First-principles data

At the RPBE//rev-vdW-DF2 level, Ir(MeCp)(cod) adsorbed on Ir(211) precovered with 7.7 CO per nm² (1.82 nm² cell, cod: 1,5-cyclooctadiene) (remark: the same calculation in rev-vdW-DF2 missed its lab check on clean surfaces; an adsorbate's ring lies on the surface, and has nearly left its metal; it binds differently on the clean surface) shows a ΔE_ads relative to the clean surface (positive = weaker adsorption) of 2.69 eV.

According to rev-vdW-DF2, the HCHO adsorbate on molybdenum (110) with ethylbenzene preadsorbed at an areal density of 1.7 nm⁻² (1.75 nm² cell, PhEt: ethylbenzene) (remark: this method missed its lab check on clean surfaces; the search may have missed a lower arrangement of the layer; the clean surface's cell may differ in width) has a ΔE_ads relative to the clean surface (positive = weaker adsorption) of 0.02 eV.

At the optB88-vdW//rev-vdW-DF2 level, atomic I adsorbed on Rh(111) precovered with 1.9 acac per nm² (1.57 nm² cell, acac: acetylacetonate) (remark: the same calculation in rev-vdW-DF2 missed its lab check on clean surfaces; the clean surface's cell may differ in width) shows a ΔE_ads relative to the clean surface (positive = weaker adsorption) of -0.01 eV.

According to optB88-vdW//rev-vdW-DF2, Rh(CH2CHCH2)(CO)2(ads) on (Al,Rh)-terminated RhAl(110) with preadsorbed Al (15.8 nm⁻²) (1.01 nm² cell) (remark: the same calculation in rev-vdW-DF2 missed its lab check on clean surfaces; the surface itself rearranges; it binds differently on the clean surface) has a ΔE_ads relative to the clean surface (positive = weaker adsorption) of 0.62 eV.

According to r²SCAN+rVV10//rev-vdW-DF2, SiH3CH3* on Ni/Si-terminated NiSi(111) bearing 1.9 pre-adsorbed 1-dimethylamino-2-propoxide (dmap) ligands per nm² (1.54 nm² cell, dmap: 1-dimethylamino-2-propoxide) (remark: the same calculation in rev-vdW-DF2 missed its lab check on clean surfaces; an adsorbed state may be short-lived; the layer has a lower arrangement that the search missed; the clean surface's cell may differ in width) has a ΔE_ads relative to the clean surface (positive = weaker adsorption) of 0.15 eV.

At the optB88-vdW//rev-vdW-DF2 level, AlH(CH3) adsorbed on a RuAl(100) slab, Al-terminated and precovered with 3.1 Cp per nm² (1.61 nm² cell) (remark: the same calculation in rev-vdW-DF2 missed its lab check on clean surfaces; the clean surface's cell may differ in width) shows a ΔE_ads relative to the clean surface (positive = weaker adsorption) of 0.04 eV.

According to rev-vdW-DF2, SiH3SiH2SiH2 adsorbed on Co/Si-terminated CoSi(100) precovered with 1.9 (EtCp) per nm² (1.56 nm² cell) (remark: this method missed its lab check on clean surfaces; an adsorbate has partly split; an adsorbed state may be short-lived; the clean surface was searched harder than the layer; the clean surface's cell may differ in width) has a ΔE_ads relative to the clean surface (positive = weaker adsorption) of 0.31 eV.

At the r²SCAN+rVV10//rev-vdW-DF2 level, TaF5 adsorbed on Si-terminated TaSi2(10-12) precovered with 13.8 H per nm² (1.53 nm² cell) (remark: the same calculation in rev-vdW-DF2 missed its lab check on clean surfaces; it binds differently on the clean surface) shows a ΔE_ads relative to the clean surface (positive = weaker adsorption) of 0.24 eV.

According to RPBE//rev-vdW-DF2, CH3OH on acac-precovered Ru(0001) (2.5 acac/nm²) (1.59 nm² cell, acac: acetylacetonate) (remark: the same calculation in rev-vdW-DF2 missed its lab check on clean surfaces; the clean surface's cell may differ in width) has a ΔE_ads relative to the clean surface (positive = weaker adsorption) of 0.62 eV.

According to RPBE//rev-vdW-DF2, Al(CH3)2 adsorbed on (110)-oriented, Al/Ir-terminated IrAl after prior adsorption of 9.8 F atoms per nm² (1.02 nm² cell) (remark: the same calculation in rev-vdW-DF2 missed its lab check on clean surfaces; the surface itself rearranges; an adsorbed state may be short-lived; the layer has a lower arrangement that the search missed; the search may have missed a lower arrangement of the layer; may include a further rebuilding of the surface; it binds differently on the clean surface) has a ΔE_ads relative to the clean surface (positive = weaker adsorption) of -1.22 eV.

According to r²SCAN+rVV10//rev-vdW-DF2, SiH3Cl adsorbed on Si-terminated Mo3Si(110) precovered with 7.4 Br per nm² (1.35 nm² cell) (remark: the same calculation in rev-vdW-DF2 missed its lab check on clean surfaces; it binds differently on the clean surface) has a ΔE_ads relative to the clean surface (positive = weaker adsorption) of 1.42 eV.

According to optB88-vdW//rev-vdW-DF2, SiH2I adsorbed on Si-terminated tetragonal MoSi2(112) precovered with 2.4 (CH3)3CN per nm² (1.65 nm² cell) (remark: the same calculation in rev-vdW-DF2 missed its lab check on clean surfaces; the clean surface's cell may differ in width) has a ΔE_ads relative to the clean surface (positive = weaker adsorption) of 0.29 eV.

According to rev-vdW-DF2, atomic Co adsorbed on Al/Co-terminated CoAl(110) precovered with 4.4 AlCl per nm² (0.91 nm² cell) (remark: this method missed its lab check on clean surfaces; the program warned about an electronic state) has a ΔE_ads relative to the clean surface (positive = weaker adsorption) of -0.46 eV.

At the RPBE//rev-vdW-DF2 level, Co(iPr-dad)2 adsorbed on Si-terminated CoSi2(111) precovered with 16.1 Si per nm² (1.49 nm² cell, iPr-dad: 1,4-diisopropyl-1,4-diazabutadiene) (remark: the same calculation in rev-vdW-DF2 missed its lab check on clean surfaces; it binds differently on the clean surface) shows a ΔE_ads relative to the clean surface (positive = weaker adsorption) of 0.00 eV.

According to RPBE//rev-vdW-DF2, SiH3SiHSiH3 adsorbed on Ni-terminated δ-Ni2Si(100) (axes b < a < c) precovered with 2.9 PF3 per nm² (1.05 nm² cell) (remark: the same calculation in rev-vdW-DF2 missed its lab check on clean surfaces; the layer rearranges into a higher form than its reference, and a lower one may exist; an adsorbate has partly split; a bond is so stretched that an adsorbate may be little more than its pieces; an adsorbed state may be short-lived) has a ΔE_ads relative to the clean surface (positive = weaker adsorption) of 1.40 eV.

According to rev-vdW-DF2, Al(C2H5)3 on Al/Ni-terminated NiAl(110) with preadsorbed acac (2.4 nm⁻²) (1.64 nm² cell, acac: acetylacetonate) (remark: this method missed its lab check on clean surfaces; the clean surface's cell may differ in width; it binds differently on the clean surface) has a ΔE_ads relative to the clean surface (positive = weaker adsorption) of 0.49 eV.

According to RPBE//rev-vdW-DF2, adsorbed SiH3Cl on the silicon-terminated (111) surface of C54-phase TiSi2 already bearing 15.4 fluorine adatoms per square nanometer (1.36 nm² cell) (remark: the same calculation in rev-vdW-DF2 missed its lab check on clean surfaces; the surface itself rearranges; the layer rearranges into a lower form than its reference; a pose with a barely broken bond is lower; an adsorbed state may be short-lived; the layer has a lower arrangement that the search missed; may include a further rebuilding of the surface) has a ΔE_ads relative to the clean surface (positive = weaker adsorption) of -0.05 eV.

At the r²SCAN+rVV10//rev-vdW-DF2 level, Si3H8 on Si-terminated NbSi2(10-12) with 7.8 preadsorbed CH3 per nm² (1.53 nm² cell) (remark: the same calculation in rev-vdW-DF2 missed its lab check on clean surfaces; the surface itself rearranges; it may split as it lands; an adsorbed state may be short-lived; may include a further rebuilding of the surface; it binds differently on the clean surface) shows a ΔE_ads relative to the clean surface (positive = weaker adsorption) of 1.18 eV.

According to optB88-vdW//rev-vdW-DF2, SiH2I adsorbed on (112)-oriented, Si-terminated tetragonal WSi2 after prior adsorption of 6.4 Br atoms/nm² (1.24 nm² cell) (remark: the same calculation in rev-vdW-DF2 missed its lab check on clean surfaces; the surface itself rearranges; the layer rearranges into a higher form than its reference, and a lower one may exist; an adsorbed state may be short-lived; the layer has a lower arrangement that the search missed) has a ΔE_ads relative to the clean surface (positive = weaker adsorption) of 1.20 eV.

At the rev-vdW-DF2 level, AlCl3 adsorbed on (111)-oriented, Al/Sc-terminated Al3Sc after prior adsorption of 5.2 I atoms per nm² (1.16 nm² cell) (remark: this method missed its lab check on clean surfaces; it binds differently on the clean surface) shows a ΔE_ads relative to the clean surface (positive = weaker adsorption) of 0.82 eV.